DFT results

1. KPdCrF6 in No. 146: r²SCAN volume 14.9 Å³/atom
2. P4S6 in No. 11: r2SCAN+rVV10 volume 23.6 Å³/atom